Computed values

PBEsol+D3 run on Mg3Zn3SeO5 [R32] finished: hole mass (harmonic mean over directions) = 0.760 m_e
r2SCAN meta-GGA run on BaIrGa2 [P63/mmc], (10-10) surface, 3.7 Å film finished: density of states within about 0.2 eV of the Fermi level = 0.690 states/eV per atom
DFT (PBEsol) run on PdF3 [P321], (10-10) surface, 6.3 Å film finished: ionization potential = 8.07 eV
optB88-vdW run on NbSnS2Se2 [P-3m1], Al substituting for Sn, 1 in 4 (remark: doubtful: it includes the strain energy of another functional's geometry) finished: substitution energy = -2.07 eV